When the reaction N-SiHCl2* + NH2 → N-SiHCl(NH2)* + Cl (ligand's substitution by a radical; following N-H* + SiHCl3 → N-SiHCl2* + HCl; the grafted Si is bonded to one NH of the surface) on NH$_{2}$/NH-terminated β-Si$_{3}$N$_{4}$(0001) (6.0 NH$_{2}$ nm⁻², 6.0 NH nm⁻²) (1.50 nm² cell) is calculated with r2SCAN+rVV10, the zero-point correction to the transition-state energy (relative to the separated reactants) is 0.12 eV and the zero-point correction to the reaction energy (from the separated reactants to the separated products) is 0.16 eV.